Compound & Space group & System & Theory & Remark & Energy of substitution [eV] \\
\hline
PdAl & P213 & Hf substituting for Pd, 1 in 16 & TM & doubtful: it includes the strain energy of another functional's geometry & 2.3 \\
epsilon-iron monosilicide & - & $\mathrm{In_{Si}}$ defect, substituted fraction x = 1/16 & OFR2 & doubtful: it includes the strain energy of another functional's geometry & 3.6 \\
PoSe3 & Im-3m & In substituting for Po, 1 in 16 & DFT-PBEsol & doubtful: the k-mesh, or the interpolation on it, may be too coarse & -1.2 \\
Hf$_3$NbC$_4$ & Cmmm & $\mathrm{Si_{C}}$ defect (next to 4 Hf and 2 Nb), substituted fraction x = 1/16 & DFT (r2SCAN) & - & 3.3 \\
molybdenum phosphide (MoP) & P3m1 & $\mathrm{Pb_{Mo}}$ defect, substituted fraction x = 1/18 & MACE-MPA-0 (machine-learned potential) & - & 4.8 \\
Cu3Au-type VIr$_3$ & - & $\mathrm{Ag_{V}}$ defect, substituted fraction x = 1/8 & DFT (r2SCAN) & - & 3.5 \\
La2ScRh4Ge3 & C222 & Bi substituting for Ge (8-fold site), 1 in 9 & DFT-PBEsol & - & 0.6 \\
Sr$_2$CaInN & P4/mmm & $\mathrm{Hf_{Sr}}$ defect, substituted fraction x = 1/12 & DFT (r2SCAN) & - & -1.2 \\